Relaxed structures from a DFT study of the reaction O-Nb(OEt)4* + H2O → O-Nb(OH)(OEt)3* + EtOH (co-reactant's ligand exchange; following O-H* + Nb(OEt)5 → O-Nb(OEt)4* + EtOH; the grafted Nb is bonded to one O and one OH of the surface) on α-cristobalite SiO2(101) with 4.9 single silanols per nm²

They can include metastable forms, forms that only their symmetry keeps from distorting, and reference structures, such as a clean host or a free molecule. Many lattices were held, and may come from another functional. Learned potentials proposed many of the starting structures, and made any amorphous part.

A slab (8 C, 37 H, 1 Nb, 69 O and 32 Si atoms), relaxed in r2SCAN+rVV10 with the first 40 atoms held:
147
Lattice="12.8567 0 0 -2.0524 12.6918 0 0 0 27.5" pbc="T T F"
H 7.08 2.814 6
H 3.353 5.987 6
H -0.375 9.16 6
H 8.755 12.333 6
H 1.73 0.184 6.474
H 10.859 3.357 6.474
H 7.132 6.53 6.474
H 3.405 9.703 6.474
O 5.86 1.102 7.332
O 2.133 4.275 7.332
O 11.262 7.448 7.332
O 7.535 10.621 7.332
Si 6.589 2.542 7.355
Si 2.862 5.715 7.355
Si -0.866 8.888 7.355
Si 8.264 12.061 7.355
Si 2.254 0.295 7.843
O 9.267 0.518 7.773
Si 11.383 3.467 7.843
O 5.539 3.691 7.773
Si 7.656 6.64 7.843
O 1.812 6.864 7.773
Si 3.929 9.813 7.843
O 10.941 10.037 7.773
O 0 2.816 7.898
O 9.129 5.989 7.898
O 5.402 9.162 7.898
O 1.675 12.335 7.898
Si 5.232 0.017 8.345
O 2.383 1.84 8.29
Si 1.505 3.19 8.345
O 11.512 5.013 8.29
Si 10.634 6.363 8.345
O 7.785 8.186 8.29
Si 6.907 9.536 8.345
O 4.058 11.358 8.29
O 7.806 2.577 8.414
O 4.078 5.75 8.414
O 0.351 8.923 8.414
O 9.481 12.096 8.414
Si 9.103 1.718 8.849
Si 5.381 4.895 8.846
Si 10.778 11.24 8.849
O 10.409 2.671 8.867
O 6.681 5.853 8.865
Si 1.65 8.063 8.853
O 2.952 9.021 8.866
O -0.772 12.191 8.869
O 5.229 0.633 9.84
O 1.554 3.808 9.835
O 10.656 7.005 9.827
O 6.94 10.192 9.815
O 8.885 1.129 10.336
O 5.213 4.317 10.342
O 1.464 7.462 10.342
O 10.553 10.682 10.349
O 5.485 8.548 11.246
Si 4.633 0.41 11.323
O 0.151 2.116 11.268
Si 0.922 3.541 11.292
O 9.294 5.316 11.288
Si 10.043 6.749 11.296
Si 6.303 9.948 11.269
O 1.819 11.678 11.38
O -0.119 4.729 11.628
O 5.298 11.153 11.636
O 3.62 1.618 11.689
O 9.012 7.936 11.664
Si 9.446 1.315 11.843
Si 5.751 4.542 11.853
Si 1.99 7.643 11.864
Si -1.747 10.826 11.86
O 10.915 0.656 11.968
O -0.279 10.178 11.977
O 7.207 3.883 12.069
O 3.471 7.024 12.055
O 9.6 2.875 12.226
O 5.887 6.11 12.221
Si 5.004 7.452 12.341
O 2.109 9.202 12.259
O -1.608 12.386 12.315
O 5.842 0.48 12.398
Si 12.423 1.067 12.358
O 2.08 3.577 12.422
Si 8.749 4.243 12.379
O 11.241 6.771 12.385
O 7.483 9.941 12.369
Si 1.239 10.561 12.41
Si 3.448 2.794 12.8
O 4.699 3.809 12.829
Si -0.323 5.872 12.757
O 0.969 6.846 12.838
Si 8.795 9.09 12.786
Si 5.089 12.282 12.779
O 8.44 0.554 12.854
O 10.092 10.057 12.854
O 12.531 1.742 13.833
O 5.286 8.035 13.84
O 8.882 4.837 13.882
O 1.321 11.086 13.914
H -0.448 12.639 13.946
H 5.062 8.958 14.019
H 9.774 5.034 14.198
O -0.659 5.168 14.188
O 4.826 11.543 14.201
O 3.364 2.19 14.3
H -0.378 4.249 14.285
O 8.583 8.477 14.27
H 7.731 8.048 14.417
H 0.288 1.291 14.452
H 2.624 1.52 14.504
H 4.034 11.872 14.666
O 1.769 0.29 14.839
H 11.517 7.989 14.806
H 3.221 9.561 14.811
H 4.376 0.963 14.882
H 6.106 2.508 15.418
H 1.482 7.9 15.402
O 4.682 0.225 15.472
H 7.245 1.155 15.585
H 3.096 7.192 15.573
H 10.237 9.961 15.622
Nb 0.809 11.454 15.794
C 11.298 8.099 15.87
C 3.04 9.314 15.865
O -0.632 10.317 15.889
C 2.411 7.943 15.976
C 6.481 1.74 16.101
H 10.392 7.528 16.084
C 11.072 9.556 16.201
H -0.73 7.688 16.45
H 3.997 9.358 16.4
O 2.189 10.313 16.4
C 5.351 0.866 16.594
H 6.952 2.247 16.947
H 12.804 0.293 17.016
H 1.974 1.759 17.013
H 2.193 7.697 17.018
H 5.698 0.048 17.229
H 4.61 1.444 17.152
H 10.858 9.7 17.268
O 0.516 12.514 17.328
C 1.853 0.962 17.759
C 0.388 0.633 17.956
H -0.157 1.517 18.298
H 2.308 1.307 18.695
H -1.781 12.535 18.702

A slab (8 C, 37 H, 1 Nb, 69 O and 32 Si atoms), relaxed in r2SCAN+rVV10 with the first 40 atoms held:
147
Lattice="12.8567 0 0 -2.0524 12.6918 0 0 0 27.5" pbc="T T F"
H 7.08 2.814 6
H 3.353 5.987 6
H -0.375 9.16 6
H 8.755 12.333 6
H 1.73 0.184 6.474
H 10.859 3.357 6.474
H 7.132 6.53 6.474
H 3.405 9.703 6.474
O 5.86 1.102 7.332
O 2.133 4.275 7.332
O 11.262 7.448 7.332
O 7.535 10.621 7.332
Si 6.589 2.542 7.355
Si 2.862 5.715 7.355
Si -0.866 8.888 7.355
Si 8.264 12.061 7.355
Si 2.254 0.295 7.843
O 9.267 0.518 7.773
Si 11.383 3.467 7.843
O 5.539 3.691 7.773
Si 7.656 6.64 7.843
O 1.812 6.864 7.773
Si 3.929 9.813 7.843
O 10.941 10.037 7.773
O 0 2.816 7.898
O 9.129 5.989 7.898
O 5.402 9.162 7.898
O 1.675 12.335 7.898
Si 5.232 0.017 8.345
O 2.383 1.84 8.29
Si 1.505 3.19 8.345
O 11.512 5.013 8.29
Si 10.634 6.363 8.345
O 7.785 8.186 8.29
Si 6.907 9.536 8.345
O 4.058 11.358 8.29
O 7.806 2.577 8.414
O 4.078 5.75 8.414
O 0.351 8.923 8.414
O 9.481 12.096 8.414
Si 1.645 8.063 8.845
Si 10.785 11.24 8.848
Si 9.106 1.719 8.858
O 10.408 2.676 8.866
Si 5.377 4.893 8.858
O 6.682 5.847 8.865
O 2.954 9.013 8.869
O -0.774 12.2 8.864
O 5.26 0.676 9.817
O 1.533 3.843 9.815
O 10.653 6.993 9.831
O 6.913 10.152 9.84
O 1.384 7.46 10.317
O 10.623 10.658 10.346
O 8.937 1.147 10.366
O 5.184 4.343 10.367
O 0.082 2.159 11.211
O 1.792 11.664 11.193
Si 4.6 0.403 11.263
Si 0.864 3.577 11.25
O 9.219 5.31 11.253
Si 10.002 6.729 11.279
O 5.508 8.473 11.304
Si 6.287 9.89 11.303
O 3.576 1.598 11.622
O -0.169 4.771 11.592
O 8.984 7.93 11.64
O 5.263 11.084 11.674
Si 1.918 7.652 11.828
Si 9.414 1.339 11.906
Si 5.649 4.527 11.91
Si -1.721 10.88 11.867
O 3.382 6.99 11.965
O 7.126 3.913 12.134
O -0.257 10.26 12.123
O 10.896 0.752 12.163
O 2.088 9.211 12.198
O -1.621 12.445 12.244
O 9.495 2.901 12.311
O 5.76 6.078 12.35
O 5.783 0.42 12.369
Si 12.451 1.127 12.37
O 2.021 3.599 12.374
Si 8.669 4.286 12.392
O 11.161 6.751 12.406
Si 4.878 7.433 12.386
O 7.482 9.925 12.398
Si 1.309 10.623 12.35
Si -0.374 5.885 12.75
Si 3.328 2.725 12.769
O 4.614 3.711 12.849
O 0.893 6.888 12.826
Si 8.825 9.094 12.753
O 10.074 10.112 12.815
Si 5.028 12.251 12.77
O 8.382 0.518 12.851
O -0.139 1.813 13.827
O 1.666 11.289 13.762
O 8.859 4.988 13.853
O 4.943 8.077 13.867
H 0.79 1.803 14.117
O 2.931 2.052 14.182
H 9.768 5.016 14.185
O -0.689 5.158 14.174
O 4.694 11.574 14.232
H -0.366 4.254 14.284
H 8.473 7.528 14.318
O 8.674 8.469 14.251
H 4.186 8.631 14.259
H 6.448 2.401 14.458
H 3.574 1.412 14.597
H 5.412 10.98 14.645
H 5.974 9.094 14.856
H -0.685 9.541 14.917
H 2.65 7.382 15.028
O 3.151 9.371 15.145
H 7.272 9.835 15.148
H -0.347 11.979 15.24
O 6.321 9.889 15.318
O 4.727 0.578 15.398
H 7.4 1.252 15.421
H 1.297 8.465 15.364
C 6.661 2.054 15.473
Nb 2.684 11.308 15.462
C 2.35 8.27 15.598
H 10.749 10.242 15.683
C -1.047 10.024 15.828
H 7.098 2.888 16.03
C -0.29 11.303 16.103
C 5.395 1.585 16.157
H 4.693 2.42 16.274
O 1.081 11.035 16.388
H -0.946 9.325 16.663
O 3.8 11.334 16.973
H -0.7 11.823 16.976
H 6.4 11.993 16.954
C 2.532 8.022 17.081
H 5.615 1.179 17.152
H 3.579 7.807 17.307
H 1.928 7.164 17.392
H 5.14 9.929 17.578
H 2.217 8.893 17.661
C 4.784 10.918 17.887
C 5.933 11.904 17.937
H 7.64 0.199 18.252
H 6.69 11.56 18.648
H 4.306 10.825 18.871

A slab (8 C, 37 H, 1 Nb, 69 O and 32 Si atoms), relaxed in r2SCAN+rVV10 with the first 40 atoms held:
147
Lattice="12.8567 0 0 -2.0524 12.6918 0 0 0 27.5" pbc="T T F"
H 7.08 2.814 6
H 3.353 5.987 6
H -0.375 9.16 6
H 8.755 12.333 6
H 1.73 0.184 6.474
H 10.859 3.357 6.474
H 7.132 6.53 6.474
H 3.405 9.703 6.474
O 5.86 1.102 7.332
O 2.133 4.275 7.332
O 11.262 7.448 7.332
O 7.535 10.621 7.332
Si 6.589 2.542 7.355
Si 2.862 5.715 7.355
Si -0.866 8.888 7.355
Si 8.264 12.061 7.355
Si 2.254 0.295 7.843
O 9.267 0.518 7.773
Si 11.383 3.467 7.843
O 5.539 3.691 7.773
Si 7.656 6.64 7.843
O 1.812 6.864 7.773
Si 3.929 9.813 7.843
O 10.941 10.037 7.773
O 0 2.816 7.898
O 9.129 5.989 7.898
O 5.402 9.162 7.898
O 1.675 12.335 7.898
Si 5.232 0.017 8.345
O 2.383 1.84 8.29
Si 1.505 3.19 8.345
O 11.512 5.013 8.29
Si 10.634 6.363 8.345
O 7.785 8.186 8.29
Si 6.907 9.536 8.345
O 4.058 11.358 8.29
O 7.806 2.577 8.414
O 4.078 5.75 8.414
O 0.351 8.923 8.414
O 9.481 12.096 8.414
Si 1.644 8.062 8.844
Si 10.785 11.241 8.847
Si 9.106 1.718 8.86
O 10.408 2.675 8.866
Si 5.378 4.893 8.859
O 6.683 5.846 8.865
O 2.953 9.012 8.869
O -0.775 12.199 8.864
O 5.263 0.683 9.814
O 1.532 3.84 9.817
O 10.655 6.991 9.832
O 6.918 10.165 9.834
O 1.376 7.446 10.311
O 10.619 10.654 10.342
O 8.934 1.146 10.367
O 5.185 4.353 10.372
O 0.076 2.164 11.221
O 1.779 11.672 11.167
Si 4.599 0.405 11.257
Si 0.867 3.579 11.256
O 9.242 5.297 11.262
Si 10.012 6.723 11.282
O 5.525 8.454 11.252
Si 6.287 9.881 11.292
O 3.582 1.602 11.626
O -0.155 4.781 11.6
O 8.984 7.917 11.644
O 5.25 11.058 11.68
Si 1.92 7.651 11.817
Si 9.407 1.326 11.91
Si 5.649 4.538 11.916
O 3.384 6.987 11.947
Si -1.725 10.876 11.862
O 7.128 3.928 12.139
O -0.258 10.259 12.115
O 10.892 0.747 12.164
O 2.096 9.215 12.153
O -1.624 12.443 12.239
O 9.48 2.885 12.328
Si 1.311 10.619 12.317
O 5.78 0.404 12.366
Si 12.446 1.123 12.373
O 2.025 3.597 12.379
Si 8.674 4.282 12.401
O 5.754 6.088 12.365
O 11.174 6.762 12.407
Si 4.878 7.448 12.355
O 7.476 9.912 12.393
O 8.378 0.491 12.849
Si 3.334 2.726 12.774
Si -0.363 5.896 12.757
O 0.906 6.901 12.838
Si 8.822 9.086 12.75
O 10.07 10.107 12.809
Si 5.018 12.228 12.774
O 4.617 3.717 12.854
O 1.696 11.275 13.727
O -0.143 1.8 13.834
O 4.933 8.169 13.799
O 8.868 4.987 13.861
H 0.784 1.787 14.127
O 2.942 2.055 14.189
H 9.777 5.008 14.193
O -0.684 5.172 14.181
H 4.128 8.601 14.239
O 4.673 11.561 14.239
H -0.346 4.276 14.304
H 8.497 7.52 14.321
O 8.668 8.466 14.25
H 6.445 2.384 14.465
H 3.581 1.418 14.609
H 5.395 10.978 14.662
H 5.956 9.122 14.823
H -0.456 9.247 14.859
H -0.445 11.734 15.039
H 3.092 6.579 15.063
O 3.105 9.334 15.198
H 7.26 9.833 15.171
O 6.308 9.888 15.329
O 4.727 0.564 15.423
H 7.408 1.228 15.408
C 6.672 2.031 15.475
H 10.842 9.824 15.453
Nb 2.643 11.296 15.452
C -0.953 9.74 15.699
H 1.489 8.284 15.935
C -0.365 11.113 15.941
H 7.119 2.861 16.03
C 3.234 7.034 16.048
C 2.563 8.389 16.134
C 5.415 1.561 16.176
H 4.306 7.101 16.246
H 4.721 2.4 16.313
O 1.006 11.019 16.315
H -0.849 9.113 16.588
H 2.785 6.369 16.791
H -0.884 11.625 16.759
O 3.703 11.272 17.009
H 6.295 11.928 17.145
H 5.651 1.145 17.163
H 2.664 8.792 17.151
H 5.029 9.809 17.512
C 4.656 10.761 17.909
C 5.8 11.735 18.099
H 5.439 12.683 18.507
H 6.536 11.319 18.791
H 4.145 10.569 18.861

A slab (8 C, 37 H, 1 Nb, 69 O and 32 Si atoms), relaxed in r2SCAN+rVV10 with the first 40 atoms held:
147
Lattice="12.8567 0 0 -2.0524 12.6918 0 0 0 27.5" pbc="T T F"
H 7.08 2.814 6
H 3.353 5.987 6
H -0.375 9.16 6
H 8.755 12.333 6
H 1.73 0.184 6.474
H 10.859 3.357 6.474
H 7.132 6.53 6.474
H 3.405 9.703 6.474
O 5.86 1.102 7.332
O 2.133 4.275 7.332
O 11.262 7.448 7.332
O 7.535 10.621 7.332
Si 6.589 2.542 7.355
Si 2.862 5.715 7.355
Si -0.866 8.888 7.355
Si 8.264 12.061 7.355
Si 2.254 0.295 7.843
O 9.267 0.518 7.773
Si 11.383 3.467 7.843
O 5.539 3.691 7.773
Si 7.656 6.64 7.843
O 1.812 6.864 7.773
Si 3.929 9.813 7.843
O 10.941 10.037 7.773
O 0 2.816 7.898
O 9.129 5.989 7.898
O 5.402 9.162 7.898
O 1.675 12.335 7.898
Si 5.232 0.017 8.345
O 2.383 1.84 8.29
Si 1.505 3.19 8.345
O 11.512 5.013 8.29
Si 10.634 6.363 8.345
O 7.785 8.186 8.29
Si 6.907 9.536 8.345
O 4.058 11.358 8.29
O 7.806 2.577 8.414
O 4.078 5.75 8.414
O 0.351 8.923 8.414
O 9.481 12.096 8.414
Si 1.646 8.064 8.845
Si 10.785 11.241 8.847
Si 9.106 1.718 8.858
O 10.408 2.676 8.865
Si 5.377 4.892 8.858
O 6.682 5.846 8.865
O 2.954 9.014 8.868
O -0.774 12.199 8.864
O 5.261 0.676 9.816
O 1.531 3.846 9.814
O 10.653 6.99 9.833
O 6.913 10.158 9.838
O 1.395 7.459 10.319
O 10.616 10.658 10.344
O 8.937 1.146 10.366
O 5.181 4.339 10.365
O 0.081 2.162 11.212
Si 0.863 3.581 11.249
O 1.784 11.668 11.188
Si 4.599 0.404 11.261
O 9.221 5.306 11.255
Si 10.002 6.726 11.28
O 5.511 8.466 11.282
Si 6.286 9.887 11.3
O 3.579 1.603 11.619
O -0.17 4.775 11.592
O 8.982 7.927 11.639
O 5.257 11.073 11.684
Si 1.922 7.66 11.832
Si 9.413 1.336 11.906
Si 5.649 4.522 11.907
Si -1.728 10.88 11.864
O 3.386 7.003 11.989
O 7.125 3.906 12.129
O -0.264 10.258 12.115
O 10.896 0.752 12.163
O 2.083 9.22 12.196
O -1.622 12.446 12.24
O 9.493 2.897 12.314
O 5.765 6.074 12.341
Si 1.299 10.629 12.346
O 5.783 0.413 12.367
Si 12.451 1.128 12.37
O 2.023 3.606 12.369
Si 8.666 4.282 12.391
O 11.16 6.752 12.409
Si 4.895 7.436 12.381
O 7.478 9.918 12.397
O 8.382 0.51 12.85
Si 3.325 2.727 12.766
Si -0.373 5.888 12.751
O 0.892 6.894 12.824
Si 8.824 9.09 12.753
O 10.068 10.114 12.814
Si 5.026 12.245 12.775
O 4.613 3.711 12.851
O -0.136 1.812 13.827
O 1.648 11.301 13.757
O 8.849 4.984 13.854
O 4.998 8.092 13.855
H 0.794 1.802 14.115
O 2.92 2.05 14.174
H 9.756 5.018 14.188
O -0.681 5.164 14.177
H 4.244 8.65 14.243
O 4.693 11.578 14.243
H -0.361 4.259 14.285
H 8.452 7.534 14.323
O 8.681 8.468 14.252
H 6.489 2.345 14.428
H 3.558 1.395 14.577
H 5.42 10.993 14.666
H -0.599 9.383 14.827
H 2.703 7.385 14.921
H 6.026 9.13 14.866
O 3.182 9.374 15.099
H 7.288 9.926 15.163
H -0.385 11.827 15.173
H 1.343 8.44 15.306
O 6.337 9.937 15.329
O 4.716 0.568 15.352
H 7.404 1.213 15.446
Nb 2.693 11.292 15.444
C 6.67 2.021 15.456
C 2.399 8.25 15.524
H 10.801 9.987 15.609
C -0.983 9.833 15.747
H 7.095 2.866 16.006
C -0.302 11.153 16.035
C 5.379 1.578 16.111
H 4.687 2.425 16.194
O 1.077 10.969 16.342
H -0.837 9.13 16.572
H -0.757 11.645 16.902
C 2.6 7.95 16.993
O 3.688 11.37 17.035
H 5.566 1.193 17.121
H 3.651 7.731 17.199
H 2.004 7.079 17.28
H 2.288 8.798 17.608
H 6.183 10.808 17.922
H 5.137 9.405 18.141
C 4.129 11.298 18.367
C 5.349 10.412 18.504
H 4.352 12.314 18.718
H 3.296 10.915 18.972
H 5.644 10.353 19.555

A slab (8 C, 37 H, 1 Nb, 69 O and 32 Si atoms), relaxed in r2SCAN+rVV10 with the first 40 atoms held:
147
Lattice="12.8567 0 0 -2.0524 12.6918 0 0 0 27.5" pbc="T T F"
H 7.08 2.814 6
H 3.353 5.987 6
H -0.375 9.16 6
H 8.755 12.333 6
H 1.73 0.184 6.474
H 10.859 3.357 6.474
H 7.132 6.53 6.474
H 3.405 9.703 6.474
O 5.86 1.102 7.332
O 2.133 4.275 7.332
O 11.262 7.448 7.332
O 7.535 10.621 7.332
Si 6.589 2.542 7.355
Si 2.862 5.715 7.355
Si -0.866 8.888 7.355
Si 8.264 12.061 7.355
Si 2.254 0.294 7.843
O 9.266 0.518 7.774
Si 11.383 3.467 7.843
O 5.539 3.691 7.774
Si 7.656 6.64 7.843
O 1.812 6.864 7.774
Si 3.929 9.813 7.843
O 10.942 10.037 7.774
O 0 2.816 7.898
O 9.129 5.989 7.898
O 5.402 9.162 7.898
O 1.675 12.335 7.898
Si 5.232 0.017 8.345
O 2.383 1.84 8.29
Si 1.505 3.19 8.345
O 11.512 5.013 8.29
Si 10.634 6.363 8.345
O 7.785 8.186 8.29
Si 6.907 9.536 8.345
O 4.058 11.358 8.29
O 7.806 2.577 8.414
O 4.078 5.75 8.414
O 0.351 8.923 8.414
O 9.48 12.096 8.414
Si 1.645 8.063 8.845
Si 10.785 11.24 8.848
Si 9.107 1.718 8.859
O 10.408 2.676 8.867
Si 5.377 4.893 8.858
O 6.682 5.847 8.866
O 2.954 9.013 8.87
O -0.775 12.2 8.865
O 5.262 0.682 9.814
O 1.53 3.845 9.815
O 10.652 6.994 9.831
O 6.915 10.156 9.838
O 1.383 7.458 10.317
O 10.622 10.655 10.344
O 8.939 1.147 10.367
O 5.183 4.345 10.368
O 0.072 2.177 11.224
O 1.782 11.677 11.183
Si 4.596 0.413 11.258
Si 0.862 3.592 11.253
O 9.223 5.315 11.259
Si 10.003 6.735 11.28
O 5.509 8.475 11.297
Si 6.286 9.894 11.301
O 3.577 1.612 11.617
O -0.161 4.795 11.593
O 8.982 7.936 11.639
O 5.259 11.086 11.673
Si 1.92 7.663 11.827
Si 9.414 1.34 11.908
Si 5.649 4.531 11.911
Si -1.722 10.884 11.864
O 3.382 6.995 11.967
O 7.126 3.918 12.135
O -0.257 10.265 12.124
O 10.895 0.755 12.172
O 2.095 9.224 12.177
O -1.62 12.452 12.229
O 9.492 2.903 12.312
O 5.761 6.083 12.349
Si 1.31 10.631 12.34
O 5.78 0.424 12.366
Si 12.45 1.132 12.375
O 2.021 3.613 12.374
Si 8.669 4.289 12.395
O 11.162 6.768 12.408
Si 4.88 7.439 12.382
O 7.479 9.93 12.398
Si 3.325 2.734 12.767
Si -0.371 5.906 12.753
O 0.895 6.912 12.835
Si 8.825 9.1 12.751
O 10.073 10.12 12.814
Si 5.023 12.254 12.768
O 8.379 0.519 12.852
O 4.613 3.718 12.852
O -0.131 1.8 13.838
O 1.675 11.295 13.75
O 8.859 4.988 13.858
O 4.945 8.09 13.86
H 0.801 1.795 14.118
O 2.922 2.056 14.176
H 9.768 5.013 14.19
O -0.691 5.179 14.176
O 8.673 8.476 14.25
H 4.181 8.637 14.244
O 4.685 11.578 14.23
H -0.336 4.291 14.306
H 8.476 7.534 14.317
H 6.364 2.432 14.448
H 3.558 1.408 14.592
H 5.404 10.989 14.645
H 5.97 9.104 14.861
H -0.532 9.366 14.854
O 3.142 9.365 15.142
H 2.741 7.351 15.154
H 7.268 9.842 15.151
H -0.394 11.826 15.202
O 6.318 9.896 15.325
O 4.689 0.574 15.403
H 7.345 1.285 15.381
C 6.599 2.079 15.455
Nb 2.678 11.299 15.457
H 10.829 9.958 15.575
C 2.481 8.243 15.741
H 1.397 8.38 15.664
C -0.959 9.816 15.755
H 7.039 2.912 16.011
C -0.304 11.145 16.059
C 5.35 1.588 16.157
H 4.638 2.413 16.286
O 1.076 10.979 16.37
H -0.835 9.122 16.591
H -0.77 11.622 16.93
H 6.366 12.123 16.851
O 3.795 11.351 16.968
H 5.589 1.184 17.148
C 2.893 8.053 17.185
H 3.975 7.914 17.261
H 2.402 7.168 17.6
H 5.212 10.046 17.618
H 2.607 8.921 17.787
C 5.926 12.066 17.849
C 4.817 11.035 17.879
H 7.604 0.364 18.124
H 6.712 11.786 18.556
H 4.367 10.976 18.879

A slab (8 C, 35 H, 1 Nb, 68 O and 32 Si atoms), relaxed in r2SCAN+rVV10 with the first 40 atoms held:
144
Lattice="12.8567 0 0 -2.0524 12.6918 0 0 0 27.5" pbc="T T F"
H 7.08 2.814 6
H 3.353 5.987 6
H -0.375 9.16 6
H 8.755 12.333 6
H 1.73 0.184 6.474
H 10.859 3.357 6.474
H 7.132 6.53 6.474
H 3.405 9.703 6.474
O 5.86 1.102 7.332
O 2.133 4.275 7.332
O 11.262 7.448 7.332
O 7.535 10.621 7.332
Si 6.589 2.542 7.355
Si 2.862 5.715 7.355
Si -0.866 8.888 7.355
Si 8.264 12.061 7.355
Si 2.254 0.294 7.843
O 9.266 0.518 7.774
Si 11.383 3.467 7.843
O 5.539 3.691 7.774
Si 7.656 6.64 7.843
O 1.812 6.864 7.774
Si 3.929 9.813 7.843
O 10.942 10.037 7.774
O 0 2.816 7.898
O 9.129 5.989 7.898
O 5.402 9.162 7.898
O 1.675 12.335 7.898
Si 5.232 0.017 8.345
O 2.383 1.84 8.29
Si 1.505 3.19 8.345
O 11.512 5.013 8.29
Si 10.634 6.363 8.345
O 7.785 8.186 8.29
Si 6.907 9.536 8.345
O 4.058 11.358 8.29
O 7.806 2.577 8.414
O 4.078 5.75 8.414
O 0.351 8.923 8.414
O 9.48 12.096 8.414
Si 1.648 8.063 8.846
Si 10.783 11.24 8.85
Si 9.107 1.719 8.855
O 10.408 2.676 8.867
Si 5.377 4.895 8.858
O 6.683 5.845 8.866
O 2.953 9.018 8.868
O -0.774 12.198 8.865
O 5.251 0.672 9.819
O 1.53 3.838 9.82
O 10.628 6.991 9.835
O 6.946 10.17 9.828
O 1.421 7.452 10.322
O 10.611 10.658 10.347
O 8.934 1.132 10.356
O 5.171 4.355 10.368
O 0.057 2.184 11.23
O 5.505 8.469 11.219
O 1.738 11.705 11.217
Si 4.576 0.427 11.262
Si 0.853 3.596 11.258
O 9.206 5.342 11.309
Si 9.983 6.764 11.297
Si 6.282 9.888 11.266
O 3.582 1.643 11.619
O -0.162 4.806 11.592
O 5.237 11.084 11.594
O 8.975 7.977 11.653
Si 1.93 7.677 11.839
Si 9.405 1.338 11.894
Si 5.645 4.552 11.907
Si -1.752 10.887 11.873
O 3.395 7.038 12.047
O 7.109 3.909 12.123
O -0.29 10.258 12.136
O 10.883 0.752 12.171
O 2.078 9.246 12.167
O -1.629 12.458 12.23
O 9.475 2.899 12.285
O 5.772 6.105 12.338
O 5.765 0.42 12.369
Si 12.437 1.134 12.375
O 2.003 3.609 12.392
Si 8.649 4.284 12.412
O 11.162 6.789 12.405
Si 4.918 7.479 12.374
O 7.426 9.932 12.408
Si 1.271 10.634 12.351
Si -0.377 5.922 12.75
Si 5.017 12.239 12.697
O 8.364 0.502 12.825
Si 3.327 2.757 12.776
O 0.891 6.927 12.83
Si 8.785 9.125 12.789
O 10.037 10.144 12.83
O 4.598 3.759 12.856
O -0.154 1.801 13.842
O 5.11 8.22 13.799
O 1.622 11.261 13.786
O 8.792 4.909 13.903
H 0.775 1.799 14.127
O 4.683 11.47 14.135
O 2.96 2.066 14.19
H 9.686 5.109 14.211
O -0.678 5.2 14.178
H 5.156 10.628 14.235
H -0.373 4.291 14.284
O 8.672 8.512 14.284
H 4.342 8.645 14.28
H 6.378 2.396 14.382
H 7.948 7.897 14.444
H 3.6 1.424 14.59
H -0.578 9.476 14.85
H 2.777 7.359 14.976
O 3.195 9.364 15.138
H 7.425 1.239 15.232
H 1.382 8.374 15.341
O 4.762 0.524 15.414
C 6.68 2.026 15.365
H -0.416 11.904 15.362
Nb 2.638 11.266 15.475
C 2.443 8.22 15.57
H 10.802 10.021 15.638
C -0.983 9.864 15.787
H 7.153 2.852 15.903
C 5.487 1.517 16.143
C -0.319 11.167 16.169
H 6.442 11.923 16.229
H 4.785 2.336 16.348
O 1.073 10.975 16.445
H -0.847 9.114 16.571
H 5.262 9.76 16.742
O 3.896 11.268 16.897
C 2.637 7.942 17.045
H 5.799 1.08 17.099
H -0.762 11.587 17.078
H 2.062 7.057 17.333
H 3.69 7.755 17.267
C 5.084 10.663 17.346
C 6.261 11.614 17.261
H 2.294 8.787 17.648
H 7.164 11.124 17.635
H 6.079 12.508 17.863
H 4.924 10.338 18.382
